Crystal & Symmetry & System & Method & Remark & Energy of formation [eV] \\
\hline
Al3BN4 & P-42m & neutral H interstitial, under +2.4% of biaxial strain in the (001) plane, 32-atom cell, from the pure elements & r²SCAN & doubtful: it includes the strain energy of another functional's geometry & 1.27 \\
NaCl-type SnSe & - & neutral selenium vacancy defect, 32-atom cell, Se-rich & GGA-PBEsol & doubtful & 2.00 \\
Cu2WP2Cl2 & - & neutral phosphorus vacancy defect in a sheet, 28-atom cell, from the pure elements & GGA-PBEsol & - & 1.53 \\
half-Heusler ScPdSb & F-43m & neutral Pd-on-Sc antisite, 24-atom cell, from the pure elements & GGA-PBEsol & doubtful & 3.49 \\
CrTaS4 & P-6m2, hexagonal & neutral sulfur vacancy defect (next to 3 Ta), 24-atom cell, from the pure elements & PET-OMat-S (machine-learned potential) & doubtful: it includes the strain energy of another functional's geometry & 2.35 \\
SnSi7 & P-43m & neutral Sn-on-Si antisite (next to 4 Si), 32-atom cell, Sn-rich & PET-OMat-S (machine-learned potential) & - & 0.48 \\
BiSbSeTe2 & Cm, monoclinic & neutral antimony vacancy defect (next to 3 Se and 3 Te), 30-atom cell, from the pure elements & MACE-MPA-0+D3(BJ) (machine-learned potential) & - & 1.23 \\
In2Al4P3As3 & Cm, monoclinic & neutral arsenic vacancy defect (next to 3 Al and 1 In), 36-atom cell, from the pure elements & GGA-PBEsol & - & 3.50 \\
Ge3SSeTe & Cm, monoclinic & neutral antisite tellurium on the sulfur sublattice, under -1.5% of biaxial strain in the (11-20) plane, 24-atom cell, from the pure elements & PET-OMat-S (machine-learned potential) & - & 0.40 \\
PbSb2O3S3 & Cm & neutral O vacancy (site 1 of 2), 27-atom cell, from the pure elements & r2SCAN+rVV10 & doubtful: it includes the strain energy of another functional's geometry & 3.03 \\
WIrO4 & I4_1md, tetragonal & neutral antisite iridium on the tungsten sublattice, 24-atom cell, from the pure elements & GGA-PBE & - & 2.58 \\
NbP & P-6m2 & neutral P interstitial, 36-atom cell, Nb-rich & MACE-MPA-0 (machine-learned potential) & - & 4.33 \\